Computed values

Q: What does PBEsol give for the neutral Pd_{Cd} defect in CaPdCd (Pnma) (24-atom supercell)?
A: The density of states within about 0.4 eV of the Fermi level is 0.405 states/eV per atom.

Q: What does r2SCAN give for AgGeSiP3 (Cm)?
A: The lattice constant a is 12.74 Å, the lattice constant b is 3.753 Å, the lattice constant c is 5.608 Å, the density is 4.150 g/cm³, the mean distance to the nearest neighbour is 2.282 Å and the β of the conventional cell is 115.9 °.

Task: estimate the r2SCAN result for Zr4TiO5 (C2/m).
Answer: formation energy -2.7 eV per atom

Task: estimate the HSE06@PBE result for the (010) face of Cd5S3Se2 (Cm) (6.3 Å thick layer).
Answer: calculated band gap 2.5 eV

Task: estimate the r2SCAN result for the (110) surface of GaBi2 (I4/mmm) (13.2 Å film).
Answer: surface energy 0.3 J/m²

Task: estimate the HSE06 result for Ag2Zn2Sn (P4/mbm).
Answer: calculated band gap 0.0 eV

Task: estimate the r2SCAN+SOC result for V substituting for Pt (next to 3 Pt and 3 Te) in mitrofanovite Pt3Te4 (R-3m) (1 in 12).
Answer: density of states within about 0.4 eV of the Fermi level 0.356 states/eV per atom

Q: What does PBEsol give for CrV2WN4 (P-6m2)?
A: The density of states within about 0.4 eV of the Fermi level is 0.497 states/eV per atom.

Task: estimate the r2SCAN+SOC result for the (101) face of PdTl2 (I4/mcm) (6.5 Å thick layer).
Answer: calculated band gap 0.0 eV
In the lab, bulk PdTl2 (C16, I4/mcm) shows a band gap of 0 eV (a metal, no gap).

Q: What does r2SCAN-L give for a (010) thin film of Ag2PdF4 (slab thickness of about 9 Å, surface indexed in the ordered cell)?
A: The ionization potential is 6.0 eV.

Task: estimate the HSE06 result for the (11-20) face of CsRbPtC2 (P3m1) (5.5 Å thick layer).
Answer: mean distance to the nearest neighbour 2.107 Å, distance between the film's outermost nuclei 3.795 Å and shortest distance between two atoms 1.260 Å

Q: What does PBEsol give for the Ni_{In} defect in corundum-type In2S3 (1 in every 12 substituted)?
A: The substitution energy is 1.7 eV.

Task: estimate the M05 result for the neutral V_{Zn} defect in Mg2Cd2ZnTe5 (I-4m2) (50-atom supercell).
Answer: calculated widest gap near the Fermi level 1.984 eV and largest spin moment on one atom 0.246 μB

Task: estimate the HSE06 result for MnPd3Ga2 (P4/mmm).
Answer: density of states within about 0.2 eV of the Fermi level 0.320 states/eV per atom, spin polarisation near the Fermi level -11.66 % and largest spin moment on one atom 4.436 μB

Task: estimate the DSH result for the neutral V_{Cd} defect in MgCdSTe (Pmm2) (32-atom supercell).
Answer: calculated widest gap near the Fermi level 2.123 eV and calculated gap between filled and empty levels 2.123 eV

Task: estimate the PBEsol result for RuNiCu2Al4 (Amm2).
Answer: density of states within about 0.4 eV of the Fermi level 0.318 states/eV per atom

Q: What does N12 give for V substituting for Ge in Cu2ZnGeTe4 (I-4) (1 in 4) (remark: doubtful: the moment doesn't fit the electron count, so bands are partly filled on this k-mesh)?
A: The net spin moment of the cell is 1.185 μB and the largest spin moment on one atom is 1.505 μB.

Task: estimate the LDA result for the (11-20) face of CsCrTe2 (R-3m) (8.3 Å thick layer).
Answer: net magnetic moment 0.8 μB per atom

Task: estimate the HSE06 result for a neutral Ge vacancy (site 3 of 4) in SnSi7Ge8 (Amm2) (32-atom cell, from the pure elements) (remark: doubtful: it includes the strain energy of another functional's geometry).
Answer: formation energy 3.1 eV

Task: estimate the HSE06 result for Rb2TeO4 (I4/mmm).
Answer: calculated widest gap near the Fermi level 2.910 eV and calculated gap between filled and empty levels 2.910 eV

Task: estimate the rev-vdW-DF2 result for MgRh4Ge6 (I-42m).
Answer: density of states within about 0.4 eV of the Fermi level 0.241 states/eV per atom

Q: What does r2SCAN give for the Ba_{La} defect (next to 2 As, 1 Sb and 3 Te) in La6Sb2AsTe3 (P-1) (1 in every 18 substituted)?
A: The substitution energy is 0.1 eV.

Q: What does PET-OMat-S (machine-learned potential) give for the (101) face of Fe5AlSi4 (P4/mmm) (5.4 Å thick layer)?
A: The surface energy is 2.7 J/m².

Task: estimate the PBEsol result for a neutral Zr-on-Hf antisite (site 2 of 6) in Hf6ZrNbN8 (Cm) (48-atom cell).
Answer: density of states within about 0.4 eV of the Fermi level 0.317 states/eV per atom

Task: estimate the HSE06 result for a neutral In vacancy (site 3 of 5) in Ba2AgIn7 (P-4m2) (30-atom cell).
Answer: density of states within about 0.4 eV of the Fermi level 0.334 states/eV per atom

Q: What does r2SCAN give for Zr4RuRh (P4/mmm)?
A: The calculated band gap is 0.0 eV.

Q: What does PBEsol give for the neutral V_{Au} defect (next to 6 Au, 2 Ga and 6 Mg) in Mg5Au6Ga (C2/m) (24-atom supercell) (remark: doubtful)?
A: The density of states within about 0.4 eV of the Fermi level is 0.331 states/eV per atom.

Q: What does PET-MAD-S 1.6 (machine-learned potential) give for Sc5Ag4Cd (P4/mmm)?
A: The volume is 20 Å³ per atom.

Task: estimate the MACE-MPA-0 (machine-learned potential) result for Ni3Al2 (Fdd2) (remark: without LO-TO splitting).
Answer: highest zone-center phonon frequency 334 cm⁻¹

Task: estimate the r2SCAN result for Bi substituting for Si in Pt3Si (C2/m) (1 in 8).
Answer: density of states within about 0.4 eV of the Fermi level 0.324 states/eV per atom

Q: What does PBEsol give for Sb substituting for S (site 2 of 5) in Hf2Sn2S5Se3 (Pm) (1 in 10) (remark: doubtful)?
A: The net spin moment of the cell is 0.293 μB and the largest spin moment on one atom is 0.133 μB.

Task: estimate the PBEsol result for Hf2TiInN (P4/mmm).
Answer: lattice constant a 4.475 Å and lattice constant c 4.058 Å